crystal  symmetry  case  method  remark  result
Ta<sub>4</sub>Ni<sub>5</sub>Sn<sub>5</sub>  I-4  Ar<sub>i</sub><sup>×</sup>, 28-atom cell, chemical potentials of the pure elements  vdW-DF3-opt2  doubtful: it includes the strain energy of another functional's geometry  ΔE<sub>f</sub> 3.75 eV
ZrIn<sub>2</sub>Ga  I4/mmm  V<sub>Ga</sub><sup>×</sup>, 36-atom cell, chemical potentials of the pure elements  HSE  doubtful: it includes the strain energy of another functional's geometry  ΔE<sub>f</sub> 2.23 eV
anti-CdI2-type Ti<sub>2</sub>O  -  S<sub>O</sub>, 1/9 substitution  r2SCAN+rVV10  -  electronic density of states near the Fermi level (within about 0.4 eV) 0.392 states/eV per atom
Ti4Co16Cu3Ni  P-43m  -  GGA-PBEsol  -  E<sub>f</sub> -0.11 eV atom⁻¹
Ir<sub>2</sub>CoZn (100)  I-4m2  3.7 Å thick layer  PBEsol+SOC  -  total magnetic moment per atom 0.31 μB/atom
Hg<sub>3</sub>ZnSe<sub>2</sub>Te<sub>2</sub>  Pm  V<sub>Zn</sub><sup>×</sup>, 32-atom host supercell  HSE  -  calculated largest spacing between adjacent energy levels near the Fermi level 0.356 eV; calculated energy separation between the highest filled and lowest empty states 0.000 eV
MnCu<sub>3</sub>Al<sub>4</sub>  P4/mmm  -  GGA-PBEsol  without LO-TO splitting  top zone-centre optical mode 342 1/cm
D019 PuGa<sub>3</sub>  -  Pb<sub>Ga</sub>, 1/18 substitution  LDA  not the ground state; doubtful: the result may have an error that comes from the set-up or the analysis  max. atomic spin moment m<sub>s</sub> 4.797 Bohr magnetons
Co3IrAl2Ga2  Pmmm  -  GGA-PBEsol  -  electronic density of states near the Fermi level (within about 0.4 eV) 0.489 states/eV per atom; spin polarization P close to the Fermi level 2.87 %; G<sub>H</sub> 96.73 GPa; E<sub>Hill</sub> 251.3 GPa; maximum zone-centre vibrational frequency of the computational cell 380.2 1/cm; max. atomic spin moment m<sub>s</sub> 0.128 Bohr magnetons
HfTaNb  P3m1  -  PET-OMAD-S (machine-learned potential)  without LO-TO splitting  top zone-centre optical mode 147 1/cm
NiPd<sub>5</sub>Fe<sub>2</sub>  I4/mmm  -  GGA-PBEsol  -  crystal density 10.79 g/cm³; average nearest-neighbor distance ⟨d<sub>NN</sub>⟩ 2.666 Å; a-axis length 5.380 Å; lattice parameter c 7.471 Å; mean Ni–neighbor distance (12 nearest neighbors) 2.674 Å; mean Pd–neighbor distance (12 nearest neighbors) 2.674 Å
ScHfZr2  Pnma  Ta substituting for Zr (site 2 of 2), 1 in 16  GGA-PBEsol  -  ΔE<sub>sub</sub> 0.55 eV